First-principles data

According to rev-vdW-DF2, Zr2SiGeO8 (I-4, #82) has a mixing enthalpy with respect to I41/a ZrGeO4 and I41/a ZrSiO4 of 5.577 meV/atom.